B1 In1 N2 (P3m1) / GW (G0W0@PBEsol) / computed band gap: 0.84 eV
Mo1 Te4 W1 (Pmn2$_1$) / PBE+D3(BJ) / computed band gap: 0.00 eV
Hf1 S1 Te1, nanosheet, +0.5% in-plane biaxial strain / WC / computed band gap: 0.00 eV
Cd1 Hg1 I4 (C2/m) / PBEsol0 / computed band gap: 2.41 eV
O6 Te1 Tl6 (R$\bar{3}$) / HSE06@PBE / computed band gap: 2.31 eV
Be1 O4 Se1 (I$\bar{4}$), lattice fixed to that of BeSO$_4$ / B3LYP / computed band gap: 6.42 eV
As1 I1 Mg2 (R3m), 2 GPa / HSE06@PBE / computed band gap: 1.60 eV
Cd1 O3 Zn2 (P3m1) / DFT-PBEsol (remark: doubtful: the gap is so narrow that the bands may be crossed or inverted) / computed band gap: 0.10 eV
Al1 As6 Ga5 (C222), (001)-plane biaxial strain: -2% / HSE06@PBE / computed band gap: 1.13 eV
Cd1 Te1 / GW (G0W0@PBE) / computed band gap: 1.37 eV [experimental value: band gap 1.44 eV (298 K)]
Ba1 Hf2 O6 Sr1 (Cmmm) / DFT (r2SCAN) / computed band gap: 4.22 eV
SrTiO3 (Amm2), at 6 GPa / GW (G0W0@PBE) / computed band gap: 3.40 eV [experimental value: SrTiO3 (Pm-3m) at ambient pressure: band gap 3.2 eV (bulk)]
O5 Sn1 W1 (Pmn2$_1$), (010)-plane biaxial strain: -1.5% / DFT (r2SCAN) / computed band gap: 1.23 eV
C2 In1 Nb1 (P6$_3$mc) / hybrid DFT (HSE06) / computed band gap: 0.95 eV
Ba1 O6 Sr1 Zr2 (P4/mmm) / PBE0@PBE / computed band gap: 5.84 eV
CaSrO4 (I422) / HSE06@PBE / computed band gap: 4.89 eV